Formula, Symmetry, System, Theory, Remark, Result
aqueous [TiO(C2H3O2)(H2O)4]⁺ ion, -, "distorted pentagonal bipyramidal, singlet, ligand bound by 2 carboxyl O; ligand, in any protonation state: acetate", ωB97M-V/SMD//B3LYP-D4 with no outer waters, -, Wiberg bond index between Ti and the carboxyl O of the ligand 0.38; Ti–oxo bond order (Wiberg) 2.02; WBI_min(Ti–OH2) 0.18; maximum titanium–water bond order (Wiberg) 0.32
AlN, P63mc, "periodically ordered alloy containing 1 Sn_Al per 8 Al lattice sites, wurtzite phase, neutral Al7SnN8 cell with P3m1 symmetry, under uniaxial tensile stress in the [0001] direction", r2SCAN meta-GGA, "run without spin, though a magnetic state lies lower at the highest stress", tensile Cauchy stress σ at a strain of 1% 3.02 GPa; tensile Cauchy stress σ at a strain of 2.5% 7.65 GPa; tensile Cauchy stress σ at a strain of 5% 15.2 GPa; tensile Cauchy stress σ at a strain of 7.5% 22.2 GPa; tensile Cauchy stress σ at a strain of 10% 27.8 GPa; tensile Cauchy stress σ at a strain of 11.2% 29.3 GPa
"polar orthorhombic (Pca2_1) Hf0.5Zr0.5O2, La on 3.12% of cation sites, Y on 3.12% of cation sites, compensating O vacancies on 1.56% of O sites", -, "fully relaxed, single Hf15Zr15LaYO63 SQS", GGA-PBEsol, not checked against measurements, ε_∞ (mean) 5.28
Rh(111) with 4.0 Cl/nm² on the terrace, -, "etch step *RhCl + *Cl → RhCl2(g) (the Rh is an adatom, and takes Cl from the terrace), 0.99 nm² surface cell", r2SCAN+rVV10, r2SCAN+rVV10's magnetism here may be an artefact; the open-shell product is less sure, ΔZPE for the step to the separated products -0.03 eV
clean Si(111)-2×2 with adatoms, -, "reaction P2(g) → P2* (adsorption of a growth species), 1.54 nm² cell", HSE06-D3(BJ)//r2SCAN+rVV10, not checked against measurements; a bond of the slab itself opens; includes a rearrangement of the surface, adsorption energy E_ads (negative if bound) -3.57 eV
sinoite (Si2N2O), -, "N monovacancy next to a substitutional Al impurity at the Si site (V_N–Al_Si), charge -1, spin 1/2, about C1 symmetry, nucleus: Si with 1 O at 1.65 Å and 2 N at 1.74 to 1.77 Å, 2.99 Å from the atom with the most spin", HSE06 hybrid DFT, the isotropic part lacks core polarization, smallest-magnitude principal value of the ²⁹Si hyperfine tensor -603 MHz; ²⁹Si hyperfine parameter A_2 (principal values ordered by magnitude) -607 MHz; ²⁹Si HF tensor principal value A_ii (largest in magnitude) -702 MHz
InGaZnO4 (R3m) with Sc on 25% of the Ga sites (3.1×10²¹ cm⁻³), -, "crystal with Ga and Zn in separate layers, periodic array of neutral dopants, at the undoped r2SCAN lattice, no spin-orbit coupling", TASK on r2SCAN geometries, not checked against measurements, impurity potential seen by electrons 2.69 eV from E_C at a crystal momentum transfer of 1.12 Å⁻¹ (rms matrix element × V_cell) 54 eV Å³
"bare, unpassivated (110) RuAl", -, "Ru atom (bonded to 7 C, and to 2 Al of the surface) of intact adsorbed tricarbonyl(1,3-cyclohexadiene)ruthenium, areal coverage of 1.00 per square nanometer", r2SCAN ΔSCF on r2SCAN+rVV10 geometries, not checked against measurements; less sure for a transition metal in a compound, "core-level Ru 3d5/2 binding-energy shift (relative to Ru bonded to 7 C in gaseous Ru(chd)(CO)3, after adding the adsorbate-free surface's work function) -2.39 eV; initial-state part of the Ru 3d5/2 shift (relative to Ru bonded to 7 C in gaseous Ru(chd)(CO)3, after adding the adsorbate-free surface's work function) 0.08 eV; final-state (screening) part of the Ru 3d5/2 shift (relative to Ru bonded to 7 C in gaseous Ru(chd)(CO)3, after adding the adsorbate-free surface's work function) -2.47 eV"